DFT results

Formula, Space group, Functional, Remark, Result
Pt2B(0001) deposited on Li3Sb(111), -, r2SCAN+rVV10 with HSE06 band edges, this method failed a lab check: a barrier's change between two metals on one substrate, electron barrier 0.589 eV; hole barrier 0.440 eV
tetragonal Zn8TeSe2S5, "P-42m, no. 111", r2SCAN, -, theoretical band gap 2.02 eV
hexagonal YIrZn, "P-62m, no. 189", r2SCAN, -, formation energy -0.73 eV per atom
Cu2ZnSiTe4(001) covered by Au(100), -, r2SCAN+rVV10, this method failed a lab check: work of separation, work of separation 1.21 J/m²
"I4/mcm Ta2Si(101) on Pmc21 AlGaN2(010) [wurtzite (10-10)], fit 2", -, r2SCAN+rVV10, this method failed a lab check: work of separation, work of separation 2.51 J/m²
La0.5Bi0.5LuO3/KNb0.75Sb0.25O3 on a (001) Sr0.5Pb0.5Zr0.5Sn0.5O3 substrate, -, a dielectric-dependent hybrid + SOC, -, hole barrier from the first layer into the second 0.917 eV; theoretical first layer's gap 3.92 eV; theoretical second layer's gap 2.98 eV
ZnO(10-10)/CaCrO4(110) heterostructure, -, r2SCAN+rVV10 with HSE06 band edges, -, valence offset (film less substrate) 1.48 eV; conduction offset (film less substrate) 0.439 eV
Fm-3m Au(110) on P-4m2 InGaP2(100) [zincblende (110)], -, r2SCAN+rVV10 with HSE06 band edges, this method failed a lab check: a barrier's change between two metals on one substrate, electron barrier 1.02 eV; hole barrier 0.762 eV
cubic CdSe(110)/AgGaSe2(101) heterostructure, -, r2SCAN+rVV10 with HSE06 band edges, -, valence offset (film less substrate) -0.140 eV; conduction offset (film less substrate) -0.139 eV
tetragonal Ir2GaAl (0 0 1) surface, "P4/mmm, no. 123", PBEsol, -, surface energy 1.70 J/m²
CsO(010) covered by cubic CuI(111)A, -, r2SCAN+rVV10, -, work of separation 0.594 J/m²; shortest distance across 1.97 Å; interface dipole 1.85 eV
cubic Hg7CdGa16O32, "P-43m, no. 215", r2SCAN+rVV10, -, magnetic moment 0.00 μB per atom
Fm-3m Cu(111) on R-3c InF3(0001), -, r2SCAN+rVV10 with HSE06 band edges, this method failed a lab check: a barrier's change between two metals on one substrate, electron barrier 1.32 eV; hole barrier 5.12 eV
ScN(100)/CaSc2O4(001) heterostructure, -, r2SCAN+rVV10 with HSE06 band edges, -, valence offset (film less substrate) 1.64 eV; conduction offset (film less substrate) -2.63 eV
"CdTe(111)A covered by MgO2H2(0001), fit 3", -, r2SCAN+rVV10, -, work of separation 0.282 J/m²; shortest distance across 2.69 Å; interface dipole -0.565 eV
NaSi2N3, P31, HSE06, -, theoretical least direct gap 5.59 eV
Fm-3m TiN(100) on R-3m NaN3(11-20), -, r2SCAN+rVV10, this method failed a lab check: work of separation, work of separation 0.568 J/m²
Zr12O13, C2, r2SCAN, -, volume 12.6 Å³ per atom
BaZnO2(10-10) covered by TiSi2(001) (Cmcm), -, r2SCAN+rVV10, -, shortest distance across 1.76 Å; interface dipole 0.593 eV
WTe2(001) covered by Ta2N(10-10), -, r2SCAN+rVV10, -, work of separation 1.41 J/m²; shortest distance across 2.75 Å; contact potential -0.370 eV
InSe(0001) (P-6m2) covered by Pt(111), -, r2SCAN+rVV10, this method failed a lab check: work of separation, work of separation 0.863 J/m²
monoclinic Ta2N3F, "C2/m, no. 12", the RPA on the rivals' mixture (on r2SCAN's orbitals), -, energy above the rivals' mixture by the RPA 43 meV per atom
"NaBr(110)/InGaAs2(100) [zincblende (110)] heterostructure, fit 2", -, r2SCAN+rVV10 with HSE06 band edges, -, valence offset (film less substrate) -2.82 eV; conduction offset (film less substrate) 1.96 eV
Mg2GeS4, Pnma, r2SCAN, -, volume 20.6 Å³ per atom